First-principles data

HSE06 gives a (100)-oriented surface of monoclinic In<sub>3</sub>La<sub>2</sub>Rh<sub>2</sub> (#12) (film thickness 4.7 Å) a calculated VBM–CBM gap of 0.0 eV.
HSE06 predicts that a (11-20)-oriented surface of trigonal As<sub>4</sub>TiZr<sub>3</sub> (#156) (film thickness 5.6 Å) has a workfunction of 4.1 eV.
r2SCAN+SOC predicts that the point defect Bi<sub>Sn</sub> in hexagonal Sn<sub>3</sub>Ti<sub>5</sub> (#193) (substituted fraction x = 1/12) has a DOS within ~0.4 eV of E<sub>F</sub> of 0.858 states/eV per atom.
r2SCAN+rVV10 gives a (101)-oriented surface of tetragonal AsHf<sub>4</sub>Ir (#124) (film thickness 6.3 Å) a surface energy per unit area of 2.1 J/m2.
BLYP gives a (110) film of Ti<sub>3</sub>W<sub>2</sub>Zn (~9 Å thick, outermost Ti replaced by Zr) a DOS within ~0.2 eV of E<sub>F</sub> of 1.090 states/eV per atom.
r2SCAN-L predicts that rhombohedral FeNi<sub>2</sub>O<sub>6</sub>Rh (#146) (remark: doubtful: the moment doesn't fit the electron count, so bands are partly filled on this k-mesh) has a maximum local spin moment of 2.400 Bohr magnetons.
HISS predicts that a (100) film of InPd<sub>7</sub> (ca. 8 Å thick) has a DOS within ~0.2 eV of E<sub>F</sub> of 0.584 states/eV per atom.
r2SCAN gives a (311)-oriented surface of L12 Ir<sub>3</sub>Ta (film thickness 5.9 Å) a ⟨d<sub>NN</sub>⟩ of 2.634 angstrom, a slab thickness d between the centres of the outermost atoms of 4.443 angstrom and a shortest interatomic distance d<sub>min</sub> of 2.584 angstrom.